Calculations on Rb3TaTe4 (space group I-43m) with DFT-HSE06 yield a theoretical smallest direct gap of 2.082 eV and a hole mass (harmonic mean over directions) of 0.849 m_e.
Calculations on Zr4Fe2Pt2SbAs3 (space group C2) (-3% biaxial strain in the (100) plane) with DFT-PBEsol (remark: doubtful) yield an electron effective mass of 0.60 electron masses.
With PBEsol+D3(BJ), we obtain for BaMg2GaO4F (space group I4/mcm) (remark: doubtful: it includes the strain energy of another functional's geometry) a formation energy of -2.7 eV per atom.
With rev-vdW-DF2, we obtain for PtNiF2 (space group R-3m) (+3.6% biaxial strain in the (0001) plane, other dimensions held) a magnetic moment of 0.5 μB per atom.
With DFT-PBEsol, we obtain for Zn3Mg3Se2Te4 (space group Cm) a hole mass (harmonic mean over directions) of 0.323 m_e.
With MVS, we obtain for Ca2Co2N3 (space group C2/m) a density of states within about 0.2 eV of the Fermi level of 0.479 states/eV per atom, a spin polarisation near the Fermi level of 1.88 % and a largest spin moment on one atom of 1.857 μB.
Calculations on K2NbBr4I2 (space group I4/mmm) with SOGGA yield a volume of 33 Å³ per atom.
With DFT-r2SCAN, we obtain for Rh2Pd3 (space group R-3m) (+1.6% uniaxial strain along [1-100]) a volume of 15 Å³ per atom.